We ran RPBE on double perovskite Cs2TlAgBr6 and found that its volume per atom is 39.3 Å^3/atom.
When delta-TiN is calculated with AM05, the transverse optical phonon frequency at the Γ point is 537 1/cm.